Relaxed structures from a DFT study of these cases:
- an O vacancy with 2 N in place of 2 O beside it near the interface of amorphous HfO2 on amorphous In2O3
- an O vacancy near the interface of amorphous HfO2 on amorphous In2O3

They can include metastable forms and reference structures, such as a clean host or a free molecule. Learned potentials proposed many of the starting structures, and made any amorphous part.

A periodic cell (Hf40In52N2O155, charge +2, net moment 2 μB), relaxed in r2SCAN:
249
Lattice="11 0 0 0 11 0 0 0 26.2338" pbc="T T T"
O 7.786 3.686 0.003
O 9.545 7.134 0.24
Hf 7.71 8.114 0.198
Hf 5.753 5.38 0.333
O 5.813 9.398 0.318
O 10.997 4.577 0.444
In 1.872 5.642 0.453
O 4.012 6.32 0.471
In 9.82 0.227 0.631
O 1.046 0.856 0.554
O 7.73 0.874 0.729
O 2.725 3.655 0.999
O 2.727 9.691 1.063
In 4.143 8.22 1.229
In 5.73 0.302 1.4
In 0.759 2.905 1.427
O 3.789 1.251 1.596
O 6.706 6.993 1.595
O 8.682 9.347 1.626
In 10.778 8.257 1.789
O 9.909 1.97 1.926
O 1.617 7.209 1.983
In 7.946 2.857 2.056
O 5.623 4.55 2.143
In 2.106 0.148 2.406
O 6.141 1.98 2.615
In 4.21 3.061 2.662
O 1.031 4.745 2.948
O 0.224 10.12 2.982
O 8.254 4.654 3.209
O 1.391 1.937 3.306
O 4.329 7.451 3.256
In 7.549 9.227 3.302
O 5.675 10.2 3.312
In 6.465 5.964 3.444
In 10.18 5.338 3.646
In 2.418 6.38 3.702
O 10.081 7.466 3.699
In 10.322 1.407 3.953
O 8.285 1.945 4.122
O 3.505 4.513 4.194
O 2.727 10.44 4.435
O 7.105 7.639 4.467
In 6.42 0.962 4.56
O 4.451 2.057 4.572
In 1.57 3.607 4.707
In 4.325 8.974 4.73
O 10.431 3.4 4.803
In 0.754 9.413 4.888
O 7.943 10.38 4.989
O 2.294 7.96 5.189
In 8.287 3.635 5.435
O 6.418 5.098 5.429
O 1.247 5.564 5.614
In 8.882 7.542 5.572
O 10.809 0.337 5.663
O 9.242 5.536 5.722
In 3.315 0.881 5.849
In 4.835 3.777 5.794
O 6.68 2.455 6.212
O 5.124 10.786 6.215
N 1.749 2.193 6.332
O 10.394 8.749 6.408
O 4.649 7.987 6.592
In 9.041 10.472 6.695
In 2.649 6.677 6.925
In 10.721 5.067 7.099
In 6.023 6.397 7.149
O 7.614 7.901 7.214
O 4.208 5.229 7.274
O 4.133 2.406 7.352
O 9.563 3.192 7.428
In 0.166 1.786 7.643
In 5.924 1.38 7.815
In 5.674 9.376 7.924
O 1.568 4.879 8.132
O 7.389 10.81 8.107
N 10.489 10.903 8.236
O 10.191 6.621 8.478
In 3.035 3.579 8.634
O 7.294 5.184 8.613
O 1.803 7.589 8.563
In 0.182 8.838 8.613
O 4.501 0.016 8.991
In 8.221 7.163 9.131
O 5.892 7.657 9.107
In 8.639 3.487 9.347
O 1.556 2.073 9.382
O 6.522 2.405 9.558
O 9.402 8.925 9.746
In 0.856 5.923 9.806
In 2.575 0.302 9.917
O 10.493 4.242 9.885
In 8.437 10.789 10.081
In 6.02 4.524 10.178
O 4.046 4.142 10.275
O 1.326 9.794 10.373
O 9.267 1.741 10.532
O 6.498 10.026 10.788
In 5.509 0.901 10.851
In 0.322 2.824 11.132
O 7.859 7.298 11.212
In 5.595 7.993 11.174
O 7.825 4.257 11.28
O 3.496 7.375 11.262
O 0.376 7.121 11.425
O 3.583 1.129 11.503
O 1.646 4.728 11.538
O 5.709 5.896 11.745
In 9.62 8.255 11.86
In 1.927 8.528 11.939
In 3.647 5.403 12.04
O 8.908 10.259 12.112
In 8.259 2.595 12.435
O 6.724 1.204 12.453
O 0.952 1.597 12.763
O 10.19 3.667 12.838
In 7.623 5.849 12.778
In 0.173 5.497 12.973
O 4.45 3.704 13.15
In 2.975 2.303 13.157
O 5.792 8.654 13.184
In 7.064 10.277 13.242
O 0.166 9 13.289
O 9.453 6.766 13.435
O 3.109 9.072 13.557
In 10.229 10.823 13.617
O 9.232 1.595 14.023
O 7.196 3.516 14.164
O 1.567 3.945 14.215
O 3.95 6.099 14.173
O 3.62 1.026 14.648
Hf 0.1 2.632 14.603
O 6.669 6.04 14.608
O 8.796 9.368 14.674
Hf 5.386 4.33 14.842
O 0.761 6.431 14.75
Hf 4.507 8.108 14.754
In 2.226 10.445 14.813
O 6.868 0.361 15.139
O 0.474 0.543 15.159
Hf 10.435 7.993 15.187
Hf 2.416 5.516 15.543
Hf 7.915 2.231 15.626
O 9.668 3.651 15.637
O 1.187 8.842 15.707
O 6.203 8.466 15.821
O 3.566 3.862 15.927
O 3.85 9.758 16.081
Hf 4.904 0.634 16.22
O 5.883 2.621 16.255
O 9.2 6.545 16.272
O 3.333 7.194 16.345
Hf 7.123 6.851 16.48
Hf 8.058 10.083 16.512
O 9.121 0.841 16.576
O 0.881 2.453 16.591
O 5.672 5.371 16.739
O 10.03 9.369 16.907
Hf 9.381 4.744 17.289
Hf 0.072 0.783 17.424
O 1.714 5.062 17.372
Hf 2.254 8.542 17.389
O 8.026 3.24 17.474
O 6.242 10.739 17.49
O 3.646 1.185 17.644
Hf 2.549 3.131 17.662
O 7.823 8.381 17.768
O 1.503 10.431 17.871
Hf 6.23 3.994 18.026
O 0.64 7.488 18.093
O 7.644 5.62 18.251
O 4.382 3.455 18.555
O 10.592 4.46 18.786
Hf 9.919 8.625 18.824
O 8.472 10.393 18.815
O 10.052 1.582 19.042
O 1.472 1.687 18.952
Hf 6.561 9.685 19.138
O 3.155 9.066 19.186
O 5.824 7.846 19.338
Hf 2.91 0.166 19.38
Hf 1.192 5.835 19.357
O 3.126 6.289 19.539
O 2.114 3.903 19.64
O 9.041 7.201 19.9
O 4.952 10.726 19.916
Hf 0.216 2.941 20.14
O 6.123 4.466 20.089
Hf 7.136 6.405 20.207
O 10.499 9.922 20.238
Hf 8.929 0.606 20.436
Hf 4.082 3.674 20.529
Hf 4.015 7.683 20.477
O 7.196 1.806 20.598
O 0.485 7.433 20.605
O 3.656 1.709 20.79
O 7.182 10.248 21.064
O 0.271 4.912 21.18
O 1.917 10.765 21.207
O 8.421 5.134 21.279
O 9.568 2.492 21.358
Hf 5.619 0.784 21.536
O 5.466 6.661 21.466
Hf 0.842 9.102 21.701
Hf 7.443 3.496 21.842
Hf 9.896 6.525 21.822
O 1.077 2.47 21.995
O 3.186 4.724 21.98
O 7.789 7.593 21.992
O 2.779 8.089 22.008
O 5.364 2.853 22.157
O 9.327 0.124 22.384
O 10.012 8.52 22.613
O 4.258 10.919 22.73
Hf 2.47 1.071 22.811
Hf 8.056 9.553 22.884
Hf 1.316 4.441 23.008
O 6.444 4.8 23.185
O 0.689 6.473 23.162
Hf 10.227 1.793 23.297
Hf 6.433 6.825 23.341
O 6.788 0.341 23.531
O 8.207 2.807 23.541
Hf 4.436 4.397 23.617
O 6.159 8.853 23.637
O 0.816 0.601 23.839
O 2.987 2.824 23.811
O 1.16 9.046 23.787
O 9.271 6.262 23.882
O 4.515 6.451 23.884
O 10.767 3.657 24.023
Hf 2.612 7.317 23.957
O 2.492 5.221 24.515
Hf 5.023 10.305 24.526
Hf 10.479 7.866 24.65
O 3.146 0.435 24.846
O 8.597 8.998 24.783
O 3.52 8.897 24.933
O 9.355 1.151 25.036
Hf 7.417 1.769 25.099
In 9.42 4.757 25.341
O 6.894 6.568 25.347
O 5.019 3.831 25.488
Hf 1.747 10.126 25.498
O 5.487 1.083 25.606
O 1.281 7.361 25.58
In 3.556 2.228 25.868
O 10.871 9.498 26.206

A periodic cell (Hf40In52N2O155, charge +3, net moment 1 μB), relaxed in r2SCAN:
249
Lattice="11 0 0 0 11 0 0 0 26.2338" pbc="T T T"
O 7.695 3.639 0.065
Hf 7.793 8.034 0.348
Hf 5.949 5.167 0.386
In 2.066 5.478 0.394
O 4.171 6.173 0.359
O 9.677 7.08 0.38
O 5.846 9.306 0.398
In 9.762 0.119 0.641
O 1.069 0.778 0.628
O 10.736 4.473 0.627
O 7.663 0.867 0.743
In 4.056 8.111 1.024
O 2.601 3.534 1.081
O 2.503 9.501 1.171
In 5.722 0.231 1.502
O 7.281 6.475 1.567
O 8.678 9.416 1.635
O 3.772 1.185 1.681
In 0.682 2.769 1.669
In 0.202 8.267 1.716
O 1.807 6.857 1.994
O 9.923 1.706 2.058
In 7.971 2.558 2.12
O 5.498 4.595 2.233
In 9.874 5.466 2.331
In 2.178 0.076 2.546
O 6.041 2.038 2.667
In 4.146 3.05 2.802
O 4.659 7.58 2.968
O 0.58 4.403 3.196
O 0.413 9.939 3.197
O 8.436 4.259 3.257
In 6.275 6.243 3.367
O 10.348 7.218 3.363
O 1.26 1.698 3.549
In 7.83 9.724 3.5
O 5.765 10.306 3.489
O 8.148 0.853 3.763
In 1.989 6.006 3.845
In 10.267 0.768 4.082
O 3.291 4.349 4.273
O 7.346 7.854 4.276
In 4.452 8.89 4.534
In 6.23 1.131 4.638
O 2.92 10.378 4.591
O 4.312 1.975 4.798
In 1.187 3.387 4.979
In 1.132 9.068 5.011
O 2.672 7.622 5.07
O 9.305 9.914 5.105
O 6.152 5.427 5.25
In 9.238 7.657 5.211
O 10.156 2.435 5.397
In 8.569 3.845 5.371
In 4.799 3.924 5.84
O 1.253 5.441 5.767
O 9.149 5.715 5.849
O 6.84 2.832 5.862
In 2.999 0.941 6.15
O 0.755 10.84 6.166
O 0.003 7.985 6.384
O 6.413 0.009 6.536
O 4.87 8.397 6.51
N 1.722 2.469 6.781
In 6.291 6.843 6.765
In 2.727 6.665 7.042
O 7.913 8.203 7.004
In 8.459 10.281 7.01
In 10.716 5.68 7.227
N 0.184 10.849 7.38
O 4.547 2.628 7.495
O 4.527 5.576 7.47
In 10.716 2.028 7.586
In 6.571 1.877 7.753
O 9.688 3.856 7.78
O 8.636 1.159 7.98
In 5.202 9.915 7.997
O 3.358 10.894 8.018
O 1.666 5.115 8.303
In 2.736 3.339 8.46
O 7.29 5.809 8.505
In 0.214 8.909 8.473
O 1.966 7.773 8.603
O 10.205 7.019 8.838
In 8.136 7.692 9.082
O 9.084 9.654 9.082
O 5.93 8.39 9.182
O 6.159 0.431 9.364
O 6.717 3.171 9.424
In 5.569 4.989 9.355
O 1.21 2.125 9.519
In 8.673 4.16 9.611
In 2.315 0.37 9.797
In 1.089 6.157 9.958
In 8.28 0.414 10.098
O 4.035 3.788 10.15
O 1.08 9.868 10.405
O 10.468 4.795 10.486
In 5.334 2.006 10.741
O 9.296 2.165 10.688
In 5.278 8.048 11.086
In 0.257 2.97 11.208
O 3.28 7.329 11.216
O 7.809 7.689 11.164
O 3.536 1.117 11.334
O 5.58 5.976 11.285
O 7.803 4.517 11.514
O 0.341 7.295 11.509
O 1.718 4.785 11.663
In 9.61 8.404 11.9
O 8.848 10.37 11.943
O 6.85 1.19 11.973
In 3.699 5.282 11.992
In 1.87 8.67 11.95
In 8.234 2.802 12.532
In 7.436 6.17 12.623
O 0.847 1.54 12.792
In 10.977 5.582 12.814
O 4.513 3.541 13.038
O 10.22 3.694 13.046
O 5.741 8.811 12.977
In 2.906 2.215 13.122
In 7.069 10.414 13.228
O 0.152 9.142 13.326
O 9.344 6.918 13.411
In 10.266 10.99 13.453
O 3.094 9.064 13.563
O 9.138 1.599 14.05
O 3.903 6.014 14.083
O 7.098 3.41 14.27
O 1.659 3.772 14.264
O 6.508 6.072 14.464
O 3.593 0.968 14.631
O 8.754 9.447 14.574
Hf 0.085 2.639 14.666
O 0.671 6.356 14.68
Hf 4.482 8.07 14.712
Hf 5.338 4.288 14.815
In 2.162 10.411 14.856
O 6.797 0.376 15.091
Hf 10.385 7.995 15.128
O 0.423 0.534 15.209
Hf 2.348 5.458 15.463
Hf 7.896 2.191 15.721
O 9.616 3.587 15.737
O 6.228 8.464 15.661
O 1.162 8.765 15.709
O 3.587 3.857 15.943
O 3.824 9.697 16.085
Hf 4.868 0.606 16.228
O 9.129 6.484 16.218
O 3.325 7.15 16.248
O 5.862 2.549 16.362
Hf 7.107 6.825 16.414
Hf 8.018 10.013 16.443
O 9.081 0.761 16.624
O 0.848 2.455 16.669
O 5.717 5.319 16.667
O 9.933 9.202 16.852
Hf 9.336 4.726 17.344
O 1.708 5.052 17.346
Hf 0.055 0.774 17.443
Hf 2.257 8.487 17.372
O 6.233 10.693 17.46
O 3.596 1.142 17.648
O 8.01 3.201 17.582
Hf 2.539 3.123 17.671
O 7.704 8.341 17.715
O 1.445 10.367 17.872
Hf 6.202 3.966 18.029
O 0.645 7.456 18.131
O 7.594 5.619 18.253
O 4.364 3.421 18.583
O 10.579 4.437 18.821
Hf 9.912 8.583 18.83
O 8.488 10.299 18.844
O 1.459 1.637 18.994
O 10.028 1.535 19.087
Hf 6.558 9.645 19.126
O 3.151 9.026 19.176
Hf 2.887 0.118 19.388
Hf 1.189 5.796 19.364
O 5.812 7.823 19.379
O 2.099 3.869 19.649
O 3.123 6.255 19.553
O 9.018 7.184 19.911
O 4.953 10.699 19.914
O 6.122 4.405 20.117
Hf 0.201 2.893 20.165
Hf 7.114 6.358 20.235
O 10.505 9.854 20.27
Hf 8.931 0.523 20.476
Hf 4.01 7.65 20.494
Hf 4.088 3.618 20.556
O 7.213 1.744 20.665
O 0.478 7.358 20.652
O 3.656 1.654 20.828
O 7.185 10.18 21.096
O 0.258 4.841 21.231
O 1.922 10.699 21.236
O 8.423 5.071 21.278
O 9.57 2.419 21.429
Hf 5.621 0.721 21.548
O 5.457 6.614 21.473
Hf 0.837 9.038 21.739
Hf 9.89 6.463 21.847
Hf 7.454 3.449 21.885
O 1.079 2.394 22.013
O 3.183 4.643 22.01
O 2.77 8.053 22.037
O 7.8 7.5 22.055
O 5.377 2.802 22.196
O 9.337 0.038 22.43
O 10.02 8.435 22.664
Hf 2.49 1.012 22.825
O 4.273 10.861 22.768
Hf 8.072 9.456 22.93
Hf 1.332 4.354 23.013
O 6.449 4.763 23.237
O 0.713 6.403 23.208
Hf 10.242 1.696 23.335
Hf 6.384 6.797 23.397
O 6.799 0.319 23.582
O 8.257 2.862 23.647
O 6.15 8.838 23.618
Hf 4.444 4.325 23.659
O 2.985 2.753 23.841
O 4.46 6.404 23.819
O 0.832 0.522 23.875
O 9.313 6.132 23.933
O 1.165 8.962 23.85
Hf 2.6 7.261 23.975
O 10.869 3.518 24.124
O 2.505 5.134 24.536
Hf 5.035 10.251 24.569
Hf 10.498 7.731 24.707
O 8.598 8.824 24.832
O 3.161 0.373 24.878
O 3.52 8.831 25.044
O 9.311 1.081 25.067
Hf 7.357 1.703 25.113
In 9.344 4.496 25.22
O 6.806 6.613 25.387
O 5.024 3.685 25.506
Hf 1.718 10.132 25.522
O 5.459 0.979 25.68
O 1.3 7.232 25.663
In 3.527 2.15 25.939
O 10.869 9.438 26.193

A periodic cell (Hf40In52N2O155, charge +2), relaxed in r2SCAN:
249
Lattice="11 0 0 0 11 0 0 0 26.2338" pbc="T T T"
O 7.98 3.531 -0.002
O 9.572 7.105 0.194
Hf 7.739 8.193 0.183
O 5.853 9.496 0.196
Hf 5.547 5.576 0.296
In 1.834 5.557 0.423
O 7.815 0.557 0.508
O 0.015 4.471 0.471
In 9.895 0.194 0.64
O 1.111 0.864 0.584
O 3.817 6.464 0.648
O 2.731 9.501 1.014
O 2.663 3.623 1.09
In 5.912 0.376 1.371
In 4.42 8.354 1.365
In 0.695 2.797 1.546
O 6.428 7.283 1.546
O 3.93 1.246 1.564
In 10.862 8.228 1.627
O 8.828 9.245 1.598
O 9.84 1.781 2.087
O 5.694 4.726 2.097
In 8.143 3.255 2.154
In 2.182 0.052 2.311
O 1.05 6.588 2.342
O 6.408 2.121 2.474
In 4.32 3.175 2.504
O 0.412 9.898 2.814
O 8.377 5.232 2.894
O 6.115 10.295 3.226
O 0.081 3.815 3.351
In 6.523 6.239 3.407
O 4.424 7.546 3.395
O 1.637 1.753 3.549
In 8.058 9.38 3.466
In 10.318 5.707 3.652
In 2.565 6.639 3.826
O 9.91 7.844 3.949
O 3.397 4.634 4.016
O 3.207 10.191 3.973
In 10.325 1.748 4.198
O 8.368 2.609 4.284
O 4.55 2.288 4.359
In 6.555 1.229 4.455
O 7.095 7.932 4.584
In 1.644 3.632 4.803
In 4.931 9.142 4.782
In 0.49 9.27 4.806
O 8.341 10.944 4.813
In 3.27 0.818 5.128
O 1.157 5.674 5.24
O 2.159 8.127 5.331
O 6.275 5.35 5.398
O 0.085 0.276 5.527
O 9.332 5.478 5.637
In 4.667 3.964 5.672
In 7.902 3.948 5.795
O 5.24 0.086 5.893
In 8.83 7.468 5.896
O 0.014 2.979 5.999
O 6.327 2.673 6.22
N 2.52 2.181 6.509
O 10.236 8.868 6.543
O 4.757 8.322 6.708
In 9.135 10.733 6.704
In 2.238 6.732 6.897
O 3.953 5.375 7.138
O 3.771 2.555 7.265
In 10.44 4.623 7.289
In 5.758 6.526 7.265
In 0.593 1.512 7.398
O 8.911 3.127 7.429
O 7.474 7.899 7.385
In 5.717 1.344 7.656
O 1.413 4.994 7.987
O 7.364 10.924 7.981
O 9.957 6.432 8.314
In 5.824 9.383 8.276
N 10.347 0.143 8.408
O 7.082 5.193 8.554
O 1.558 7.657 8.609
In 0.157 9.148 8.642
In 2.876 3.79 8.702
O 4.43 0.088 8.904
In 8.152 7.048 9.189
O 5.696 7.502 9.233
O 1.584 2.155 9.377
In 8.426 3.305 9.379
O 6.328 2.397 9.471
O 10.386 4.142 9.626
In 0.586 6.007 9.709
O 9.402 8.802 9.745
In 2.575 0.388 9.937
In 8.622 10.809 9.915
In 5.941 4.574 10.19
O 3.975 4.197 10.294
O 6.503 9.945 10.395
O 1.316 9.901 10.459
O 9.193 1.766 10.687
In 5.56 0.824 10.766
In 0.221 2.857 11.036
O 7.75 4.219 11.258
O 7.792 7.256 11.252
O 3.444 7.358 11.327
In 5.558 7.939 11.256
O 1.519 4.734 11.401
O 0.31 7.125 11.427
O 3.649 1.083 11.525
O 5.652 5.851 11.839
In 9.553 8.247 11.863
In 1.883 8.53 11.943
O 8.894 10.262 12.046
In 3.548 5.387 12.058
O 6.692 1.086 12.432
In 8.178 2.558 12.459
O 0.892 1.58 12.669
O 10.151 3.682 12.797
In 7.611 5.783 12.8
In 0.148 5.501 12.952
In 2.974 2.249 13.132
O 4.393 3.703 13.156
O 5.77 8.755 13.174
O 0.129 9.033 13.276
In 10.413 10.983 13.295
O 9.424 6.761 13.437
In 7.167 10.267 13.357
O 3.071 9.07 13.575
O 9.227 1.578 14.013
O 7.173 3.526 14.143
O 1.56 3.934 14.154
O 3.931 6.099 14.187
Hf 0.076 2.651 14.588
O 6.66 6.047 14.614
O 3.599 1.03 14.67
O 0.751 6.443 14.716
O 8.732 9.333 14.691
Hf 5.349 4.349 14.837
Hf 4.483 8.12 14.755
In 2.213 10.44 14.856
O 0.461 0.556 15.085
O 6.882 0.406 15.172
Hf 10.412 8.043 15.151
Hf 2.388 5.531 15.539
Hf 7.924 2.255 15.631
O 9.67 3.679 15.625
O 1.179 8.822 15.718
O 6.166 8.46 15.826
O 3.549 3.878 15.921
O 3.853 9.761 16.093
Hf 4.911 0.642 16.221
O 5.886 2.647 16.252
O 9.216 6.568 16.277
O 3.317 7.196 16.343
Hf 7.125 6.865 16.467
Hf 8.083 10.118 16.518
O 9.132 0.88 16.585
O 0.889 2.454 16.565
O 5.667 5.39 16.738
O 10.048 9.408 16.896
Hf 9.395 4.771 17.297
Hf 0.087 0.783 17.397
O 1.711 5.069 17.376
Hf 2.253 8.54 17.405
O 8.038 3.265 17.468
O 6.247 10.737 17.488
O 3.674 1.202 17.649
Hf 2.561 3.133 17.66
O 7.83 8.394 17.759
O 1.547 10.446 17.835
Hf 6.235 4.015 18.017
O 0.649 7.498 18.133
O 7.652 5.636 18.246
O 4.388 3.477 18.551
O 10.605 4.458 18.794
Hf 9.908 8.623 18.799
O 8.487 10.397 18.803
O 1.496 1.686 18.934
O 10.088 1.563 19.027
Hf 6.575 9.674 19.126
O 3.155 9.039 19.217
Hf 2.936 0.158 19.375
Hf 1.218 5.828 19.375
O 5.85 7.83 19.378
O 2.134 3.898 19.648
O 3.166 6.253 19.574
O 9.083 7.173 19.888
O 4.971 10.717 19.903
Hf 0.244 2.93 20.132
O 6.134 4.473 20.086
Hf 7.158 6.394 20.227
O 10.528 9.886 20.218
Hf 8.961 0.599 20.426
Hf 4.104 3.686 20.53
Hf 4.051 7.653 20.511
O 7.232 1.796 20.585
O 0.55 7.393 20.658
O 3.685 1.712 20.775
O 7.211 10.232 21.037
O 0.304 4.899 21.19
O 1.954 10.747 21.194
O 9.614 2.472 21.335
O 8.442 5.113 21.281
Hf 5.654 0.773 21.521
O 5.497 6.638 21.544
Hf 0.879 9.083 21.697
Hf 7.485 3.464 21.849
Hf 9.921 6.505 21.819
O 1.127 2.462 21.991
O 3.245 4.731 22.022
O 7.826 7.576 21.972
O 5.397 2.842 22.15
O 2.824 8.022 22.05
O 9.369 0.104 22.366
O 10.048 8.505 22.599
O 4.292 10.915 22.704
Hf 2.529 1.06 22.795
Hf 8.069 9.544 22.856
Hf 1.347 4.426 23.012
O 6.503 4.742 23.239
O 0.67 6.427 23.24
Hf 10.294 1.762 23.285
Hf 6.556 6.774 23.392
O 6.827 0.285 23.482
O 8.271 2.728 23.497
Hf 4.494 4.352 23.644
O 6.203 8.798 23.639
O 0.89 0.532 23.793
O 3.03 2.802 23.834
O 1.202 8.959 23.78
O 9.212 6.247 23.852
O 10.799 3.652 24.005
Hf 2.675 7.285 24.001
O 4.633 6.383 24.087
O 2.517 5.202 24.539
Hf 5.105 10.323 24.512
Hf 10.501 7.843 24.62
O 3.57 8.896 24.838
O 8.623 8.97 24.751
O 3.208 0.408 24.858
O 9.514 1.18 25.041
Hf 7.532 1.744 25.127
In 9.466 4.752 25.337
O 6.971 6.542 25.43
Hf 1.833 10.053 25.441
O 5.554 1.168 25.537
O 4.947 3.905 25.592
O 1.3 7.353 25.671
In 3.568 2.199 25.888
O 10.921 9.504 26.096

A periodic cell (Hf40In52N2O155, charge -2), relaxed in r2SCAN:
249
Lattice="11 0 0 0 11 0 0 0 26.2338" pbc="T T T"
O 9.531 7.125 0.211
Hf 7.71 8.156 0.195
O 5.869 9.479 0.203
Hf 5.559 5.521 0.308
O 0.033 4.593 0.396
O 1.099 0.83 0.537
O 3.889 6.514 0.491
In 9.885 0.243 0.627
In 1.834 5.72 0.574
O 7.769 0.847 0.715
O 2.745 3.704 0.975
O 2.823 9.669 1.085
In 5.757 0.364 1.367
In 0.794 2.954 1.464
In 4.368 8.319 1.466
O 3.797 1.282 1.57
O 6.477 7.206 1.599
O 8.675 9.315 1.627
O 9.934 2.006 1.858
In 10.729 8.293 1.854
In 7.965 2.908 2.028
O 5.567 4.651 2.081
O 1.515 7.22 2.086
In 2.14 0.15 2.428
O 6.126 2.062 2.559
In 4.198 3.094 2.679
O 1.031 4.715 2.935
O 8.29 4.801 2.927
O 0.204 10.163 2.945
O 5.644 10.161 3.153
O 1.401 1.952 3.284
In 7.528 9.222 3.329
In 6.518 5.949 3.433
O 4.269 7.485 3.408
In 10.179 5.347 3.636
O 10.018 7.475 3.7
In 2.374 6.403 3.805
In 10.297 1.426 3.894
O 8.259 2.027 4.03
O 3.497 4.502 4.177
In 6.386 0.979 4.538
O 7.126 7.611 4.469
O 2.677 10.538 4.456
O 4.444 2.03 4.583
O 10.409 3.401 4.749
In 1.568 3.567 4.775
In 4.221 9.045 4.859
In 0.737 9.518 4.924
O 7.901 10.456 4.944
O 2.23 8.036 5.262
O 6.463 5.014 5.393
In 8.331 3.577 5.539
O 10.768 0.388 5.596
O 1.241 5.596 5.575
In 8.899 7.523 5.628
O 9.245 5.508 5.655
In 4.839 3.756 5.797
In 3.261 0.967 6.008
O 5.047 10.703 6.142
O 6.777 2.344 6.207
O 10.344 8.821 6.396
N 1.869 2.485 6.593
O 4.58 7.948 6.666
In 9.019 10.536 6.677
In 2.604 6.758 7.011
In 10.743 5.034 7.064
In 5.987 6.355 7.15
O 4.163 5.244 7.189
O 7.549 7.843 7.195
O 4.374 2.423 7.422
O 9.572 3.217 7.443
In 0.189 1.676 7.524
In 6.051 1.366 7.883
In 5.633 9.352 7.927
O 7.333 10.712 8.117
O 1.572 5.077 8.17
N 10.193 0.062 8.385
In 2.897 3.517 8.425
O 10.082 6.538 8.376
O 7.25 5.148 8.624
O 1.694 7.762 8.607
In 0.204 9.165 8.629
O 4.571 10.987 9.043
In 8.197 7.155 9.12
O 5.902 7.649 9.14
In 8.67 3.527 9.378
O 1.505 2.111 9.461
O 6.626 2.368 9.647
In 0.723 6.073 9.761
O 9.455 8.809 9.773
In 2.601 0.353 9.855
O 10.436 4.387 10.011
In 8.662 10.837 9.965
O 3.963 4.149 10.127
In 5.963 4.446 10.156
O 1.256 9.962 10.545
O 9.324 1.846 10.691
In 5.565 0.828 10.881
O 6.612 9.998 10.92
In 0.326 2.883 11.106
O 7.842 7.301 11.242
In 5.629 7.997 11.193
O 7.78 4.264 11.323
O 3.523 7.412 11.284
O 3.613 1.067 11.532
O 0.408 7.154 11.49
O 1.63 4.736 11.583
O 5.676 5.866 11.725
In 3.62 5.379 11.926
In 9.618 8.261 11.855
In 1.958 8.573 11.917
O 9 10.3 12.076
In 8.25 2.59 12.446
O 6.688 1.218 12.55
O 0.937 1.589 12.771
In 7.612 5.845 12.753
O 10.208 3.677 12.913
In 0.17 5.513 12.96
In 3.006 2.269 13.127
O 4.448 3.705 13.136
O 5.8 8.647 13.242
In 7.144 10.258 13.194
In 10.499 0.018 13.274
O 0.149 9.041 13.342
O 9.456 6.776 13.442
O 3.089 9.052 13.603
O 9.245 1.564 14.036
O 7.198 3.533 14.204
O 3.954 6.075 14.187
O 1.602 3.897 14.253
Hf 0.097 2.647 14.622
O 6.667 6.061 14.593
O 3.61 1.023 14.674
Hf 4.509 8.071 14.738
O 8.677 9.237 14.714
Hf 5.374 4.343 14.815
O 0.755 6.423 14.759
In 2.218 10.429 14.854
O 0.467 0.534 15.15
Hf 10.417 8.035 15.135
O 6.872 0.354 15.161
Hf 2.407 5.505 15.529
Hf 7.916 2.213 15.617
O 9.676 3.646 15.673
O 1.187 8.815 15.743
O 6.12 8.423 15.917
O 3.585 3.863 15.95
O 3.833 9.752 16.122
Hf 4.916 0.62 16.211
O 5.885 2.605 16.273
O 9.226 6.539 16.29
O 3.324 7.163 16.366
Hf 7.139 6.848 16.454
Hf 8.068 10.082 16.481
O 9.115 0.844 16.6
O 0.883 2.435 16.621
O 5.691 5.369 16.727
O 10.053 9.418 16.903
Hf 9.388 4.748 17.301
Hf 0.07 0.746 17.396
O 1.716 5.051 17.378
Hf 2.276 8.527 17.393
O 8.029 3.237 17.482
O 6.246 10.726 17.497
O 3.668 1.179 17.656
Hf 2.561 3.122 17.654
O 7.853 8.378 17.766
O 1.525 10.423 17.879
Hf 6.232 3.989 18.005
O 0.653 7.491 18.141
O 7.644 5.621 18.251
O 4.392 3.453 18.561
O 10.6 4.455 18.804
Hf 9.914 8.622 18.795
O 8.482 10.385 18.822
O 10.08 1.559 19.035
O 1.496 1.67 18.969
Hf 6.576 9.669 19.122
O 3.161 9.041 19.219
Hf 2.925 0.153 19.376
Hf 1.207 5.827 19.371
O 5.842 7.828 19.359
O 2.13 3.894 19.64
O 3.151 6.269 19.565
O 9.08 7.175 19.888
O 4.966 10.705 19.917
Hf 0.244 2.925 20.132
O 6.138 4.459 20.086
Hf 7.157 6.394 20.208
O 10.515 9.887 20.23
Hf 8.946 0.597 20.421
Hf 4.096 3.66 20.53
Hf 4.039 7.661 20.507
O 7.21 1.789 20.577
O 0.535 7.401 20.663
O 3.673 1.698 20.782
O 7.195 10.233 21.049
O 0.296 4.905 21.191
O 1.935 10.75 21.211
O 9.588 2.485 21.332
O 8.44 5.122 21.278
Hf 5.637 0.761 21.537
O 5.498 6.644 21.505
Hf 0.867 9.089 21.719
Hf 7.46 3.475 21.82
Hf 9.914 6.519 21.831
O 1.1 2.468 21.992
O 3.207 4.721 21.978
O 7.817 7.591 21.965
O 2.806 8.047 22.043
O 5.383 2.837 22.146
O 9.345 0.113 22.359
O 10.03 8.52 22.619
O 4.266 10.913 22.715
Hf 2.486 1.056 22.821
Hf 8.059 9.552 22.868
Hf 1.327 4.44 23.028
O 6.479 4.768 23.182
O 0.648 6.447 23.224
Hf 10.244 1.784 23.281
Hf 6.533 6.786 23.373
O 6.798 0.3 23.49
O 8.215 2.733 23.483
Hf 4.459 4.393 23.614
O 6.175 8.814 23.611
O 0.828 0.593 23.81
O 3.002 2.821 23.81
O 1.18 9.033 23.796
O 9.195 6.279 23.858
O 10.751 3.661 23.998
O 4.601 6.425 23.972
Hf 2.655 7.308 24.008
O 2.523 5.229 24.498
Hf 5.057 10.295 24.526
Hf 10.492 7.877 24.661
O 3.163 0.425 24.849
O 8.592 9.002 24.771
O 3.551 8.916 24.875
O 9.391 1.104 25.003
Hf 7.468 1.766 25.108
In 9.427 4.803 25.357
O 6.925 6.537 25.404
O 4.995 3.89 25.501
O 5.512 1.135 25.554
O 1.304 7.387 25.595
Hf 1.809 10.079 25.555
In 3.553 2.238 25.873
O 7.887 3.581 26.15
O 10.887 9.485 26.194
